Calculated properties

According to LDA on r2SCAN+rVV10 geometries, a shorted capacitor of polar (Pca21) Hf0.5Zr0.5O2 (001) between Ta-ended TaN(111) electrodes (8 cation planes thick, ordered alloy, rock-salt TaN strained to fit the film, abrupt single-domain model, polarization counted from cubic fluorite, with 1/2 O removed for each outermost cation at its top interface, polarized away from the top interface) (remark: not checked against measurements; an electrode reconstructed; an electrode reconstructed in the reference capacitor) has a shift of the top interface's electron barrier from the stoichiometric interface's of 0.22 eV.

At the RPBE on r2SCAN+rVV10 geometries level, a ferroelectric Pca2_1 Hf0.5Zr0.5O2(001) film sandwiched between Ti-terminated TiN(111) electrodes under short-circuit conditions (8 cation planes thick, ordered alloy, rock-salt TiN strained to fit the film, abrupt single-domain model, polarization counted from cubic fluorite, with 1/2 H added for each outermost cation at its top interface, polarized away from the top interface) (remark: not checked against measurements; the film became distorted at an interface; the reference film became distorted at an interface) shows a shift of the top interface's electron barrier from the stoichiometric interface's of 0.07 eV.